Simulation summary

1. zircon (ZrSiO$_{4}$): Boltzmann equation in r2SCAN Wigner coherence term as a fraction of the total lattice thermal conductivity at 300 K (r2SCAN, Boltzmann transport) 1.66 %, lattice thermal conductivity anisotropy ratio κ$_{max}$/κ$_{min}$ at 300 K (BTE, r2SCAN) 1.20, lowest principal lattice thermal conductivity at 300 K from the phonon Boltzmann equation with r2SCAN force constants 20.20 W/m·K, average relative linewidth ⟨Γ/ω⟩ at 300 K from the r2SCAN phonon Boltzmann equation 0.89 %, average lattice thermal conductivity at 300 K (r2SCAN) 21.52 W/m·K [experiment: thermal conductivity 5.1 W/(m K) (zircon, 298 K)]